Computed values

amorphous ternary oxide containing indium and gallium in a mole ratio of 1 to 5, O atom (bonded to 3 Ga at 1.81 to 1.91 Å), defect-free, melt-quenched sample 6; r²SCAN (remark: such values missed their lab check; a learned potential made the glass); C_Q(¹⁷O) 4.93 MHz; asymmetry η_Q of the quadrupole coupling tensor 0.55
VN in P6̄m2, vacancy-mediated migration of Zn, N sublattice, paired with V_N, rich limits at the elemental references or the onset of spontaneous vacancy formation, other compounds not considered; r²SCAN (remark: this method missed its lab check; an upper bound; a structure wasn't relaxed in its final electronic state; diffusion in real samples may be far faster); diffusion activation energy at the equilibrium vacancy concentration under V-rich conditions 3.88 eV; diffusion activation energy at the equilibrium vacancy concentration under N-rich conditions 6.59 eV
a single Co adatom on Al(111) with Mo in a quarter of its top layer; r²SCAN+rVV10 (remark: this method missed its lab check on metal adatoms; the adatom is metastable, as it's lower once it enters or rearranges the surface; the adatom is partly embedded, or the surface buckles under it; functionals disagree on its spin; the slab's magnetism may be an artefact; the added element's arrangement is assumed); adsorption energy referenced to the isolated gas-phase atom (negative if bound) -3.388 eV
N₂O on an otherwise clean Ni(111) surface, coverage 1.20 per nm², reacted: split into N2 (on Ni) and O (on Ni), 1 N-O bond opened; vdW-DF2 (remark: the same calculation in r2SCAN+rVV10 missed its lab check; other products may be lower); reactive chemisorption energy, gas-phase reference (negative = exothermic) -3.33 eV
monoclinic Ga₂O₃, Li-Ti pair (Li_{Ga}–Ti_{Ga}), charge +1, spin 1, on the Ga site with 4 O at a mean 1.84 Å and the Ga site with 6 O at a mean 2.00 Å, about C1 symmetry, nucleus: Li with 4 O at 1.84 to 1.95 Å, part of the defect, 1.93 Å from the atom with the most spin; HSE; isotropic HFCC of ⁷Li -2.91 MHz; axial component b of the ⁷Li hyperfine tensor (A∥ = A_iso + 2b) -1.20 MHz; C_Q(⁷Li) 0.16 MHz; Voronoi spin population of the atom -0.006 electrons; local s-channel spin population (PAW-sphere projection) -0.001 electrons; integrated p spin density inside the atomic PAW sphere -0.002 electrons
adsorbed CH₃OH splitting into adsorbed CH₃ and OH on Ru(101̄5) predosed with 1.8 (EtCp) per nm², 1.69 nm² surface supercell; harmonic transition-state theory on optB88-vdW//rev-vdW-DF2 (remark: the same calculation in rev-vdW-DF2 missed its lab check on clean surfaces' barriers; only an estimate, as no saddle converged); log10 of the rate constant of the forward reaction in s⁻¹ at 200 °C 9.0; log10 of the rate constant of the forward reaction in s⁻¹ at 300 °C 9.6; log10 of the rate constant of the forward reaction in s⁻¹ at 400 °C 10.1; log10(k_rev/s⁻¹) at 300 °C, per site at unit coverages -2.9
amorphous ternary oxide containing gallium and zinc in a mole ratio of 1 to 2, O atom (bonded to 1 Ga and 2 Zn; 2.90 Å from the defect) at interstitial H (charge +1; as a hydroxyl; nearest metals Zn at 2.2 Å, Ga at 2.5 Å, Zn at 2.5 Å, Zn at 2.9 Å and Ga at 3.0 Å); LAK on r²SCAN geometries (remark: such values missed their lab check; a learned potential made the glass); C_Q(¹⁷O) 4.14 MHz
CoAl in Pm-3m, in tension along [221], other stresses relaxed; RPBE (remark: past the first instability in r2SCAN); true tensile stress at 17.5% strain 26.0 GPa; true tensile stress at 20% strain 26.5 GPa; true tensile stress at 22.5% strain 26.7 GPa; true tensile stress at 25% strain 26.6 GPa; true tensile stress at 27.5% strain 26.3 GPa; true tensile stress at 30% strain 25.6 GPa
interstitial hydrogen near the interface of SiO₂ with Si₀.₇₅Ge₀.₂₅(110) pseudomorphically strained to Si, depth 9.4 Å in Si₀.₇₅Ge₀.₂₅ from interface 2, 1 Ge + 1 Si neighbours for q = +1, 1 Si for q = -1; HSE (remark: one site in one model; shallow levels aren't counted; includes a wider rearrangement of the stack; its depth differs with its charge); equilibrium charge state with E_F = E_VBM of Si₀.₇₅Ge₀.₂₅ 1 e; stable charge state at the CBM of Si₀.₇₅Ge₀.₂₅ -1 e
hydroxylated C-type (bixbyite) In₂O₃(111) with 3.4 bridging OH per nm², reaction O-H* + ZrCl4 → O-ZrCl3* + HCl (first ligand exchange), 1.78 nm² surface cell; HSE06-D3(BJ)//r²SCAN+rVV10; calculated initial band gap E_g of the thin slab with its surface states 2.70 eV; energy of the slab's highest occupied state with respect to vacuum prior to reaction -6.47 eV; E_LUMO − E_vac of the slab before reaction -3.77 eV; calculated post-reaction bandgap of the thin slab with surface states included and any volatile product desorbed 2.66 eV; vacuum-referenced highest occupied level of the reacted slab once any volatile product has desorbed -7.25 eV; post-reaction slab LUMO (vs. vacuum, any volatile product removed) -4.60 eV
β-Si₃N₄ in P6₃/m, B-vacancy pair (B_{Si}–V_{N}), N site in a shell of 3 Si, mean radius 1.73 Å, charge states 0 and -1 with net moments of 0 μB and 1 μB respectively; HSE (remark: one charge is never the lowest (negative U); such energies were too low in their lab check); E_em for electron capture at q = 0 (vertical, if radiative) 0.16 eV; E_abs for electron photoemission to the conduction band from q = -1 (vertical) 1.81 eV; vertical emission energy for radiative capture of a hole by the defect in charge state -1 3.96 eV; vertical photoionization energy for hole emission from charge state 0 5.61 eV
In in I4/mmm, body-centred tetragonal structure, in shear on (011) along [1-11], other stresses relaxed; GGA-PBEsol (remark: the same calculation in r2SCAN missed its lab check; in r2SCAN the structure is unstable, or nearly so, even before it's strained; so low a stress is rough, and there may be a later peak; the functionals may not fail in the same way; earlier instabilities weren't tested); theoretical strength in shear τ_th (first local maximum of the Cauchy stress) 0.62 GPa